Simulation summary

Within DFT (r2SCAN), an O atom (bonded to 1 In and 3 Zn; 2.78 Å from the defect) at interstitial H (charge -1; as H on metal; nearest metals Zn at 1.7 Å, In at 1.9 Å, Zn at 2.8 Å, Zn at 3.0 Å and Zn at 3.4 Å) in amorphous In-Zn oxide (In:Zn = 2:1) (remark: not checked against measurements; a learned potential made the glass; usually not the lowest form at this charge; includes a lasting rearrangement of the glass; without the cell's charged background, about 0.2 eV higher per unit of positive charge; with the core hole its sign may differ) is found to have an initial-state oxygen 1s core-electron binding energy minus its mean value in the film without defects of -0.26 eV and an initial-state O 1s core-level shift (CLS) from the same atom's binding energy in the pristine structure of 0.08 eV. An O atom (bonded to 3 Ga; 2.36 Å from the defect) at an O vacancy holding two H (charge 0; as two H on metals; the missing O was bonded to 3 Ga; nearest metals Ga at 2.0 Å, Ga at 2.1 Å, Ga at 2.5 Å, Ga at 3.4 Å and In at 3.5 Å) in a-InGaO (In:Ga = 1:5) was studied in DFT (r2SCAN) (remark: not checked against measurements; a learned potential made the glass; with the core hole its sign may differ), where its initial-state oxygen 1s core-electron binding energy minus its mean value in the film without defects equals 0.26 eV and its initial-state O 1s core-level shift (CLS) from the same atom's binding energy in the pristine structure equals 0.17 eV. An O atom (bonded to 2 In and 2 Zn; to 2 In and 1 Zn without the defect; 3.34 Å from the defect) at an O vacancy holding two H (charge +2; as one H on metal and a hydroxyl; the missing O was bonded to 4 In; nearest metals In at 2.2 Å, In at 2.2 Å, In at 2.5 Å, Zn at 3.0 Å and In at 3.1 Å) in amorphous In-Ga-Zn oxide (In:Ga:Zn = 2:1:3) was studied in DFT (r2SCAN) (remark: not checked against measurements; a learned potential made the glass; includes a lasting rearrangement of the glass; without the cell's charged background, about 0.2 eV higher per unit of positive charge; with the core hole its sign may differ), where its initial-state oxygen 1s core-electron binding energy minus its mean value in the film without defects equals 0.33 eV and its initial-state O 1s core-level shift (CLS) from the same atom's binding energy in the pristine structure equals 0.55 eV. Within DFT (r2SCAN), an O atom (bonded to 3 In and 1 Zn; 2.98 Å from the defect) at an O vacancy with one H 3.4 Å away (charge -1; as H on metal; the missing O was bonded to 2 In, 1 Ga and 1 Zn; the metals nearest to the vacant site are In at 1.9 Å, In at 1.9 Å, In at 2.5 Å, Zn at 2.5 Å and Ga at 3.3 Å) in amorphous 3:1:1 indium-gallium-zinc oxide (remark: not checked against measurements; a learned potential made the glass; metals trap two of the electrons, and in HSE06 such forms are almost never as stable as charge +1; without the cell's charged background, about 0.2 eV higher per unit of positive charge; with the core hole its sign may differ) is found to have an initial-state oxygen 1s core-electron binding energy minus its mean value in the film without defects of -0.09 eV and an initial-state O 1s core-level shift (CLS) from the same atom's binding energy in the pristine structure of -0.05 eV. Within DFT (r2SCAN), an O atom (bonded to 2 Ga and 2 Zn; 3.94 Å from the defect) at interstitial H (charge -1; as a hydroxyl; nearest metals Zn at 2.2 Å, Zn at 2.5 Å, Ga at 2.7 Å, Ga at 2.8 Å and Ga at 3.0 Å) in a-GaZnO (Ga:Zn = 1:1) (remark: not checked against measurements; a learned potential made the glass; metals trap two of the electrons; without the cell's charged background, about 0.2 eV higher per unit of positive charge; with the core hole its sign may differ) is found to have an initial-state oxygen 1s core-electron binding energy minus its mean value in the film without defects of -0.09 eV and an initial-state O 1s core-level shift (CLS) from the same atom's binding energy in the pristine structure of 0.02 eV. An O atom (bonded to 4 Zn; 2.78 Å from the defect) at an O vacancy holding two H (charge 0; as two H on metals; the missing O was bonded to 1 In and 2 Zn; nearest metals Zn at 1.9 Å, In at 2.1 Å, Zn at 2.1 Å, Zn at 2.8 Å and Zn at 3.0 Å) in amorphous 5:1:6 indium-gallium-zinc oxide was studied in DFT (r2SCAN) (remark: not checked against measurements; a learned potential made the glass; includes a lasting rearrangement of the glass; with the core hole its sign may differ), where its initial-state oxygen 1s core-electron binding energy minus its mean value in the film without defects equals -0.09 eV and its initial-state O 1s core-level shift (CLS) from the same atom's binding energy in the pristine structure equals -0.16 eV. An O atom (bonded to 4 Zn; 3.65 Å from the defect) at an O vacancy (charge +2; the missing O was bonded to 4 Zn; nearest metals Zn at 1.9 Å, Zn at 2.1 Å, Zn at 2.4 Å, Zn at 3.0 Å and Zn at 3.3 Å) in a-GaZnO (Ga:Zn = 1:2) was studied in DFT (r2SCAN) (remark: not checked against measurements; a learned potential made the glass; without the cell's charged background, about 0.2 eV higher per unit of positive charge; with the core hole its sign may differ), where its initial-state oxygen 1s core-electron binding energy minus its mean value in the film without defects equals 0.47 eV and its initial-state O 1s core-level shift (CLS) from the same atom's binding energy in the pristine structure equals -0.04 eV. Within DFT (r2SCAN), an O atom (bonded to 2 Ga and 1 Zn; 3.50 Å from the defect) at interstitial H (charge +1; as a hydroxyl; nearest metals Zn at 2.3 Å, Ga at 2.4 Å, Ga at 2.9 Å, Zn at 3.0 Å and Ga at 3.1 Å) in a-GaZnO (Ga:Zn = 2:1) (remark: not checked against measurements; a learned potential made the glass; includes a lasting rearrangement of the glass; without the cell's charged background, about 0.2 eV higher per unit of positive charge; with the core hole its sign may differ) is found to have an initial-state oxygen 1s core-electron binding energy minus its mean value in the film without defects of 0.85 eV and an initial-state O 1s core-level shift (CLS) from the same atom's binding energy in the pristine structure of 0.05 eV. Within DFT (r2SCAN), an O atom (bonded to 2 In and 1 Ga; 3.68 Å from the defect) at interstitial H (charge +1; as a hydroxyl; nearest metals In at 2.7 Å, In at 2.8 Å, Zn at 2.9 Å, Zn at 2.9 Å and Ga at 3.1 Å) in amorphous 1:1:2 indium-gallium-zinc oxide (remark: not checked against measurements; a learned potential made the glass; without the cell's charged background, about 0.2 eV higher per unit of positive charge; with the core hole its sign may differ) is found to have an initial-state oxygen 1s core-electron binding energy minus its mean value in the film without defects of -0.09 eV and an initial-state O 1s core-level shift (CLS) from the same atom's binding energy in the pristine structure of 0.07 eV. Within DFT (r2SCAN), an O atom (bonded to 1 In and 2 Ga; 2.99 Å from the defect) at an O vacancy holding one H (charge +1; as H on metal; the missing O was bonded to 1 In, 1 Ga and 1 Zn; nearest metals Ga at 1.8 Å, Zn at 1.9 Å, In at 2.3 Å, Ga at 3.2 Å and Ga at 3.5 Å) in amorphous 3:2:1 indium-gallium-zinc oxide (remark: not checked against measurements; a learned potential made the glass; without the cell's charged background, about 0.2 eV higher per unit of positive charge; with the core hole its sign may differ) is found to have an initial-state oxygen 1s core-electron binding energy minus its mean value in the film without defects of 0.39 eV and an initial-state O 1s core-level shift (CLS) from the same atom's binding energy in the pristine structure of 0.09 eV. Within DFT (r2SCAN), an O atom (bonded to 3 In and 1 Zn; 3.57 Å from the defect) at interstitial H (charge +1; as a hydroxyl; nearest metals In at 2.6 Å, In at 2.8 Å, In at 2.9 Å, In at 2.9 Å and In at 3.1 Å) in a-InZnO (In:Zn = 5:1) (remark: not checked against measurements; a learned potential made the glass; without the cell's charged background, about 0.2 eV higher per unit of positive charge; with the core hole its sign may differ) is found to have an initial-state oxygen 1s core-electron binding energy minus its mean value in the film without defects of 0.83 eV and an initial-state O 1s core-level shift (CLS) from the same atom's binding energy in the pristine structure of 0.38 eV. Within DFT (r2SCAN), an O atom (bonded to 1 In and 3 Zn; 2.81 Å from the defect) at an O vacancy holding one H (charge -1; as H on metal; the missing O was bonded to 2 In and 2 Zn; nearest metals Zn at 1.9 Å, In at 1.9 Å, Zn at 2.1 Å, In at 2.4 Å and Zn at 2.7 Å) in a-InZnO (In:Zn = 1:3) (remark: not checked against measurements; a learned potential made the glass; it may ionize in a larger cell; metals trap two of the electrons, and in HSE06 such forms are almost never as stable as charge +1; without the cell's charged background, about 0.2 eV higher per unit of positive charge; with the core hole its sign may differ) is found to have an initial-state oxygen 1s core-electron binding energy minus its mean value in the film without defects of 0.17 eV and an initial-state O 1s core-level shift (CLS) from the same atom's binding energy in the pristine structure of -0.01 eV.